Within WC, the (100) facet of ordered In0.8Ga0.2Bi (I-4m2) (slab thickness = 9.6 Å) (remark: doubtful: the gap is so narrow that the bands may be crossed or inverted) is found to have a theoretical band gap of 0.12 eV. Sn2HfCdAu2 (R3m) was studied in PET-OMAD-S (machine-learned potential), where its minimum optical phonon frequency ω_min at the Γ point (imaginary modes negative) equals 37.35 cm^-1. L12 FeNi3 was studied in vdW-DF-cx, where its electronic DOS in a window of about ±0.2 eV centered on the Fermi energy equals 0.748 states/eV per atom, its Fermi velocity averaged over the Fermi surface equals 3.248 10⁵ m/s, its spin polarization ratio near the Fermi energy equals -59.41 % and its maximum atom-resolved spin moment equals 2.818 μ_B. Measurements on it find an ordered moment of 3 μB (for Fe, ordered alloy, approximate value, neutron scattering). Cd4Se2STe (Pmm2) was studied in DFT (PBE) (remark: doubtful), where its directional harmonic mean hole mass ⟨1/mh*⟩⁻¹ equals 0.141 m_e. An isolated sheet of BiSbSeTe2 (R3m) (1 layer thick) was studied in DFT-LDA (remark: doubtful), where its EA equals 4.73 eV. A (0001)-oriented slab of Co (approximately 10 Å thick, with Ni on the outermost Co sites) was studied in DFT-LDA, where its work function φ equals 4.98 eV. The (11-20) facet of AgHF2 (R-3m) (slab thickness = 3.7 Å) was studied in HSE06@PBE, where its VBM depth below vacuum equals 8.00 eV. Within HSE06 hybrid DFT, the (110) facet of antifluorite Li2S (Fm-3m) (slab thickness = 4.0 Å) is found to have an EA of 1.60 eV. The (001) facet of MoW2 (Fmmm) (slab thickness = 13.5 Å) was studied in MACE-MPA-0 (machine-learned potential), where its surface energy per unit area equals 3.18 J/m2. Mn2FeCo5 (I4/mmm) was studied in DFT (PBE), where its magnetization M equals 2.15 μB/atom. Within HSE06 hybrid DFT, the (110) facet of CdTe (slab thickness = 7.0 Å) is found to have a theoretical minimum vertical band gap of 2.208 eV. As measured, bulk CdTe (cubic, F-43m) has a band gap of 1.45 eV. ScHfN2 (P4/mmm) was studied in r2SCAN meta-GGA, where its theoretical band gap equals 0.00 eV.